HSE06+D3(BJ) gives a neutral Sn-on-Pt antisite in SnPtS3Se in Cm (36-atom cell) a theoretical widest gap near the Fermi level of 1.399 eV and a theoretical gap between filled and empty levels of 1.399 eV.

r2SCAN+rVV10+SOC predicts that Si substituting for As in Ga3AlP2As2 in Amm2 (1 in 8) (remark: doubtful: it includes the strain energy of another functional's geometry) has a substitution energy of 1.92 eV.

r2SCAN meta-GGA predicts that the (110) surface of BSi2P in I-42d (12.3 Å film) has a work function of 4.87 eV.

DFT-LDA predicts that B substituting for Zn in wurtzite ZnSe in P63mc (1 in 18) (remark: doubtful: it includes the strain energy of another functional's geometry) has a substitution energy of 3.32 eV.